Computed values

perovskite CaHfO$_{3}$ | Meep, on r2SCAN with the gap of HSE06 | flat-lens zone efficiency at λ = 365 nm 56.1 %
Fe$_{4}$Ir (R$\bar{3}$m, rhombohedral) | r2SCAN+rVV10 | mass density 11.14 g/cm³ | decomposition energy ΔE$_{d}$ (compound minus competing phases) 5 meV per atom | cohesive energy of the solid 5.59 eV per atom | N(E$_{F}$) 0.36 per eV per atom
Ca$_{5}$CuPb$_{3}$ (P6$_{3}$/mcm, hexagonal), wavelength: 555, thickness: 200 | PBEsol, from the optical spectrum | intraband plasma frequency 2.33 eV
Ta$_{2}$N (P$\bar{3}$m1, trigonal), spin-orbit: if heavy | Ziman's formula (on r2SCAN's electron-phonon coupling, with PBEsol's spin-orbit correction) | temperature coefficient of the phonon-limited resistivity at room temperature (r2SCAN, with any spin-orbit correction) 0.391 % per K
Mg$_{3}$Se$_{2}$S (Cc, monoclinic) | r2SCAN meta-GGA | r2SCAN electronic dielectric constant 4.09
K2NaTiOF5 (I4) | r2SCAN meta-GGA | bulk modulus B 50 GPa
MgZn$_{4}$Te$_{5}$ (I$\bar{4}$, tetragonal), temperature: 300 | HSE06 hybrid DFT | BTE-predicted c-direction phonon thermal conductivity κ$_{ph}$ at room temperature in HSE06 14.04 W m-1 K-1
CsAu$_{3}$Ga$_{2}$ (Pnma, orthorhombic) | r2SCAN meta-GGA | heat of formation -0.35 eV per atom
(102) CuBe$_{2}$GaSe$_{4}$ surface (I$\bar{4}$2m, tetragonal) | r2SCAN+rVV10 | surface energy σ 0.63 J m-2
La4Zn2O (I4/mmm) | r2SCAN with the coupling to phonons | Sommerfeld coefficient γ (r2SCAN, SOC-corrected where applicable) 8.68 mJ/(mol K²)
CsCl-type LaCd (Pm$\bar{3}$m, cubic) | r2SCAN meta-GGA | magnetization M 0.23 Bohr magnetons per atom
Cs$_{2}$SiB$_{4}$O$_{9}$ (C2, monoclinic) | r2SCAN meta-GGA | bulk modulus B 41 GPa